Calculated properties

Within PBEsol, Li6S2Se (space group I4/mmm) is found to have a formation energy of -1.32 eV/atom.

BeCd3Te3S (space group Cm) was studied in PBEsol, where its formation energy equals -0.44 eV/atom.

ScHgGaAl (space group Pmmm) was studied in LDA, where its formation energy equals -0.50 eV/atom.

Within r2SCAN, TiCoAl2 (space group P4/mmm) is found to have a formation energy of -0.39 eV/atom.

LiSnBr3 (space group P2_1/m) was studied in r²SCAN+rVV10, where its formation energy equals -1.34 eV/atom.

Within BEEF-vdW, Ta2Mo3VC3 (space group P3m1) is found to have a formation energy of -0.33 eV/atom.

Within LDA, BaSrCd2Zn2 (space group P-3m1) is found to have a formation energy of -0.25 eV/atom.

InAl3N2P2 (space group P3m1) was studied in AM05, where its formation energy equals -0.36 eV/atom.

Within r2SCAN, Mo2BGe (space group P6_3/mmc) is found to have a formation energy of -0.24 eV/atom.

Within HSE06, LiAuP2 (space group C2/m) is found to have a formation energy of -0.38 eV/atom.

K2GaScO4 (space group P2/m) was studied in MACE-MPA-0 (machine-learned potential), where its formation energy equals -2.32 eV/atom.

Within HSE06, CdSn3O4 (space group Amm2) (remark: doubtful: it includes the strain energy of another functional's geometry) is found to have a formation energy of -1.10 eV/atom.

Within PBEsol, Cs2Na2HgSb2 (space group R-3m) is found to have a formation energy of -0.35 eV/atom.

Within HSE06, Fe8SbAs3 (space group I4mm) is found to have a formation energy of -0.05 eV/atom.

Mn2As (space group P4/nmm) was studied in r2SCAN (remark: doubtful), where its formation energy equals -0.31 eV/atom.

Zn2HfSnO6 (space group P2_1/c) was studied in LDA (remark: doubtful: it includes the strain energy of another functional's geometry), where its formation energy equals -2.41 eV/atom.

RbK3Zn2Se4 (space group Cm) was studied in r²SCAN+rVV10+SOC, where its formation energy equals -1.22 eV/atom.

Within HSE06, NbSiSb (space group P4/nmm) (remark: doubtful: it includes the strain energy of another functional's geometry) is found to have a formation energy of -0.54 eV/atom.

Cu2CdGeTe2Se2 (space group Fmm2) was studied in SG4, where its formation energy equals -0.18 eV/atom.

GaPd2Cu (space group Fm-3m) was studied in HSE06, where its formation energy equals -0.64 eV/atom.

Within LDA, Li4NBr (space group R-3m) is found to have a formation energy of -0.97 eV/atom.

CsSbCl6 (space group R-3) was studied in WC, where its formation energy equals -1.13 eV/atom.

Within PET-MAD-S 1.6 (machine-learned potential), Pb3Sn2S3Se2 (space group R3m) is found to have a formation energy of -0.58 eV/atom.

Within r2SCAN, Mg2NiSi (space group P6_3/mmc) is found to have a formation energy of -0.28 eV/atom.